AgIn2AsTe2 (No. 119)
functional: r²SCAN+rVV10
formation energy from the elements: -0.3 eV atom⁻¹

BeZn8In7P8S8 (No. 160)
functional: B3LYP
formation energy from the elements: -0.6 eV atom⁻¹

RbCuMnSe2 (No. 119)
functional: r²SCAN+rVV10
formation energy from the elements: -1.0 eV atom⁻¹

Ca3GeN3 (No. 148)
functional: r²SCANh
formation energy from the elements: -1.0 eV atom⁻¹

Sc32Mg16CO15 (No. 166), spin-paired calculation
functional: r2SCAN meta-GGA
formation energy from the elements: -1.5 eV atom⁻¹

MgZr3Os2 (No. 123)
functional: r²SCAN+rVV10
formation energy from the elements: -0.4 eV atom⁻¹

K2SiSe3 (No. 2)
functional: r²SCAN+rVV10
formation energy from the elements: -1.1 eV atom⁻¹

CuPdSe2 (No. 53)
functional: r2SCAN meta-GGA
formation energy from the elements: -0.3 eV atom⁻¹

LiCu3 (No. 139)
functional: r2SCAN meta-GGA
formation energy from the elements: 0.0 eV atom⁻¹

KMgAs (P4/nmm)
functional: r2SCAN meta-GGA
formation energy from the elements: -0.9 eV atom⁻¹

CaNi3ZnAl (No. 189)
functional: r2SCAN meta-GGA
formation energy from the elements: -0.4 eV atom⁻¹

Y2TlTe (No. 63)
functional: r²SCANh
formation energy from the elements: -1.1 eV atom⁻¹

Y4Ag (I4/m)
functional: r2SCAN meta-GGA
formation energy from the elements: -0.1 eV atom⁻¹

Tm2Ni4Ga3 (No. 64)
functional: r2SCAN meta-GGA
formation energy from the elements: -0.6 eV atom⁻¹

K3AgF6 (No. 14)
functional: r2SCAN meta-GGA
formation energy from the elements: -2.3 eV atom⁻¹

ilmenite-type CaSnO3
functional: r2SCAN meta-GGA
formation energy from the elements: -2.5 eV atom⁻¹

CaPd2In7 (No. 139)
functional: r2SCAN meta-GGA
formation energy from the elements: -0.5 eV atom⁻¹

RbLiNd2Mo4O16 (No. 15)
functional: r2SCAN meta-GGA
formation energy from the elements: -2.6 eV atom⁻¹

ScF3 (No. 191)
functional: r2SCAN meta-GGA
formation energy from the elements: -4.2 eV atom⁻¹
experimental value: ScF3 (Pm-3m): formation enthalpy -1629.2 kJ/mol (298 K)

GaAlP2S8 (P222)
functional: r²SCAN+rVV10
formation energy from the elements: -0.6 eV atom⁻¹

Zn2Ge2SbP3 (No. 5)
functional: r²SCAN+rVV10
formation energy from the elements: -0.2 eV atom⁻¹

LuBi3O6 (R-3)
functional: r²SCANh
formation energy from the elements: -1.8 eV atom⁻¹

ScO2 (No. 12)
functional: HSE06 hybrid DFT
formation energy from the elements: -3.0 eV atom⁻¹

Sr7ZnAl12O24Se2 (No. 160)
functional: HSE06 hybrid DFT
formation energy from the elements: -3.0 eV atom⁻¹